Computed values

crystal & case & functional & remark & gallium-71 quadrupolar coupling C_Q [MHz] \\
\hline
amorphous InGaZnO4 (cooled at 3 K/ps) & Ga atom (bonded to 5 O at 1.87 to 2.05 Å), defect-free, quenched sample 8 & r2SCAN with semicore states & such values missed their lab check; a learned potential made the glass & 10.9 \\